KAuC2 in P42/mmc was studied in r2SCAN, where its atomic volume equals 24.6 Å3/atom.
Bi3SbSe8 in P1 was studied in r2SCAN+D3(BJ), where its density ρ equals 6.563 g/cc, its mean NN distance equals 2.568 Å, its unit-cell edge length a equals 5.979 Å, its unit-cell parameter b equals 8.178 Å, its lattice constant c equals 8.492 Å and its mean bond length at the Sb site for 5-fold coordination equals 2.832 Å.
Sc2CoSi2 (1 0 0) in P4/mbm (9.1 Å thick film) was studied in r2SCAN, where its work function φ equals 3.47 eV.
Sr4SbTe2Cl in I4/mmm was studied in r2SCAN, where its E_form equals -1.93 eV/atom.